| Compound | Space group | System | Theory | Remark | Result |
|---|---|---|---|---|---|
| CaSc₂Si₂ | Cmmm | - | r²SCAN | - | E_f -0.58 eV per atom |
| LaBiSnS₅ | Pbam | - | r²SCAN+rVV10 | - | volume per atom 23.4 Å³/atom |
| Sc₂RhO₅ | P-3c1 | - | r²SCAN | the magnetic order is undecided | magnetic moment per atom 0.12 μB/atom |
| Y₄Co₁₉Ir | Amm2 | - | r²SCAN | - | density 8.19 g/cm³; energy above the convex hull of competing phases 50 meV/atom; E_coh per atom 4.83 eV per atom; total DOS at the Fermi energy 0.80 per eV per atom |
| TaCr₂AlC₂ | P6₃/mmc | - | PBEsol | - | volume per atom 11.2 Å³/atom |
| Cs₄SiBr₃ | I-43m | - | r²SCAN | - | modulus of rigidity (G) 4 GPa; modulus of elasticity in tension 10 GPa |
| PtSnS₂ | C2/c | - | r²SCAN+rVV10 | - | volume per atom 21.0 Å³/atom |
| DyVO4 | Cmc21 | - | r²SCAN | - | density 6.71 g/cm³; energy above the convex hull of competing phases 180 meV/atom |
| NiHfSe4 | P2/m | - | r²SCAN+rVV10 | - | E_f -0.80 eV per atom |
| BaCu2S2 | I41/amd | anion: S | r²SCAN | - | hydrolysis reaction energy ΔE for H₂S generation 0.24 eV per H₂O |
| BaRu₂O₅ | R3m | - | r²SCAN | the magnetic order is undecided | largest site-resolved magnetic moment 1.30 μ_B; magnetisation μ0M 0.00 T; magnitude of the spin polarization at the Fermi level 0.00 %; energy gain of the FM state over the most stable alternative spin configuration -6 meV per magnetic atom |
| Hf3Ta2Al2Si | Cmcm | (100) surface | r²SCAN | - | surface formation energy 2.47 J/m^2 |